DFT results

- isolated neutral P–P atom pair, for the lowest-energy unrestricted determinant found: scalar-relativistic r2SCAN ⟨S²⟩ value at R = 0.9 Å 0.00, ⟨S²⟩ value at R = 1 Å 0.00, ⟨S²⟩ value at R = 1.1 Å 0.00, ⟨S²⟩ value at R = 1.2 Å 0.00, ⟨S²⟩ value at R = 1.3 Å 0.00, ⟨S²⟩ value at R = 1.4 Å 0.00
- amorphous In-Ga-Zn oxide (In:Ga:Zn = 5:1:6), O atom (neighbours Zn at 2.00 Å (which has 4 O), In at 2.10 Å (5 O), In at 2.11 Å (6 O), Zn at 2.13 Å (4 O); 2.59 Å from the defect) at an O vacancy (charge 0; the missing O was bonded to 2 In and 2 Zn; nearest metals In at 1.4 Å, Zn at 2.2 Å, Zn at 2.6 Å, Zn at 2.6 Å and In at 2.7 Å), 1 eV broadening, energy scale calibrated to ZnO's measured peak: r2SCAN with half a core hole (remark: such values missed their lab check; a learned potential made the glass) photon energy at which the O K-edge absorption cross section first reaches 0.25 Mb 531.22 eV, O K-edge XAS intensity-weighted average energy (IWAE, 528–548 eV) 538.81 eV, O K-edge XANES peak energy (peak 1 of 3) 534.1 eV, position of the 2nd of 3 oxygen K-edge absorption peaks 539.6 eV, O K-edge absorption peak energy (3rd of 3 peaks) 545.5 eV
- Al(CH3CH(CH2)CH3)2(iPr-amd) adsorbed on Al/Ni-terminated NiAl(110), iPr-amd: N,N'-diisopropylacetamidinate: detailed balance with unit sticking on optB88-vdW//rev-vdW-DF2 (remark: the same calculation in rev-vdW-DF2 missed its lab check on binding energies) log10(k_des/s⁻¹) at 200 °C 5.2, log10(k_des/s⁻¹) at 300 °C 7.6, log10(k_des/s⁻¹) at 400 °C 9.2
- gas-phase dissociative electron attachment e⁻ + Mo(O)MeCl → MoMeCl⁻ + O: ωB97M-V//ωB97X-D3(BJ) (remark: not checked against measurements) reaction threshold energy from thermochemistry at 0 K 5.07 eV
- fcc Ir Σ11 (113)[1-10] symmetric tilt GB with Co at the boundary, on Ir sites, solute coverage 1.17 atoms/nm²: DFT (r2SCAN) closest Co-Ir approach 2.53 Å, Bader-analysis charge state of the cobalt solute (negative = electrons gained) 0.60 e, dilation normal to the GB plane relative to the clean GB -0.02 Å, magnetic moment of the Co solute 1.98 μ_B
- monoclinic gallia, substitutional zinc on the gallium site (ZnGa), charge 0, spin 1/2, on the Ga site with 4 O at a mean 1.84 Å, about Cs symmetry, nucleus: O with 1 Zn at 2.02 Å and 2 Ga at 2.04 to 2.05 Å, with the most spin: r2SCAN on HSE06 geometries e²qQ/h for ¹⁷O -11.2 MHz, Voronoi atomic spin population ρ 0.747 electrons
- amorphous In-Ga-Zn-O (In:Ga:Zn = 3:1:2), O atom (neighbours In at 2.04 Å (which has 5 O), In at 2.07 Å (5 O), In at 2.08 Å (5 O)), defect-free quenched configuration #3: DFT (r2SCAN) (remark: not checked against measurements; a learned potential made the glass) O 1s binding energy shift without final-state effects, relative to the O average in the defect-free film -0.43 eV
- Ge(100)-(2×1):H with one H per dimer atom, reaction PH3 → PH2* + H*, lateral cell area 1.28 nm², under 10 Pa of gas: transition-state theory on ωB97M-V//r2SCAN+rVV10 (remark: r2SCAN+rVV10 missed its lab check on sticking probabilities; the product can fall back, so it assumes a further step that takes 1 s) log10 of the site-normalised net rate (s⁻¹) at 150 °C, parallel reactions not considered -15.5, log10 of the site-normalised net rate (s⁻¹) at 250 °C, parallel reactions not considered -12.2, log10 of the site-normalised net rate (s⁻¹) at 350 °C, parallel reactions not considered -10.4, log10 of the site-normalised net rate (s⁻¹) at 450 °C, parallel reactions not considered -10.4
- gas-phase reaction TaBr5 + NH3 → TaBr4(NH2) + HBr: transition-state theory on CCSD(T)//PBE0-D3(BJ) (remark: not checked against measurements; the barrier from the reactants' complex may be much higher) log10 of the rate per molecule in s⁻¹ at a co-reactant partial pressure of 100 Pa and 200 °C -0.9, log10 of the rate per molecule in s⁻¹ at a co-reactant partial pressure of 100 Pa and 300 °C -0.3, log10 of the rate per molecule in s⁻¹ at a co-reactant partial pressure of 100 Pa and 400 °C 0.1
- 3C-gallium(III) phosphide, substitutional nitrogen on the phosphorus site (NP), Td configuration in charge state 0: RPBE at r2SCAN's lattice ⟨d(N–Ga)⟩ (defect N, 4 neighbors, 64-site cell, 1 k-point) 2.072 Å
- am-InGaZnO4, O atom (bonded to 1 In, 1 Ga and 2 Zn; to 2 In, 1 Ga and 2 Zn without the defect; 3.16 Å from the defect) at an O vacancy (charge 0; the missing O was bonded to 2 In, 1 Ga and 1 Zn; nearest metals In at 2.0 Å, In at 2.1 Å, Ga at 2.4 Å, Zn at 2.4 Å and In at 3.2 Å): DFT (r2SCAN) (remark: not checked against measurements; a learned potential made the glass; with the core hole its sign may differ) O 1s binding energy shift without final-state effects, relative to the O average in the defect-free film -0.46 eV, O 1s binding energy shift without final-state effects, relative to the same atom in the absence of the defect -0.20 eV
- free pair of neutral antimony and platinum atoms, lowest electronic state located, positive if the negative end points away from Pt: scalar-relativistic r2SCAN dipole moment μ at an interatomic distance of 0.9 Å -2.43 D, dipole moment μ at an interatomic distance of 1 Å -1.66 D, dipole moment μ at an interatomic distance of 1.1 Å -0.82 D, dipole moment μ at an interatomic distance of 1.2 Å -1.80 D, dipole moment μ at an interatomic distance of 1.3 Å -1.29 D, dipole moment μ at an interatomic distance of 1.4 Å -0.85 D